First-principles data

With transition-state theory on r2SCAN+rVV10, we obtain for the reaction MoO2Cl2 → MoO2Cl* + Cl* at a full inhibitor layer of acetylacetone (enol) (bound by Hacac + OH* → C5H7O2* + H2O; 2.8 per nm²) on wurtzite-type CoO(0001) surface with a bridging OH coverage of 5.7 nm⁻² (model of the native oxide of Co) (1.40 nm² cell, gas at 10 Pa) (remark: not checked against measurements; a lower path may exist; from a constrained structure, not a true saddle; its electronic state is in doubt; the top may be a constrained point on the way into the layer; with estimated vibrations) a log10 of the prefactor of the reaction from the adsorbed state in s⁻¹ (400 °C) of 13.8 and a log10 of the rate constant of the reaction from the adsorbed state in s⁻¹ (400 °C) of -0.5. With transition-state theory on rev-vdW-DF2//r2SCAN+rVV10, we obtain for bis(diethylamino)silane adsorbed on a full inhibitor layer of butanethiol (bound by BuSH → C4H9S* + ½ H2; 6.1 per nm²) on bare W(110) surface (1.48 nm² cell, gas at 10 Pa) (remark: not checked against measurements; with estimated vibrations) a log10 of the equilibrium fractional coverage by the intact molecule, ignoring reactions (250 °C) of -11.8.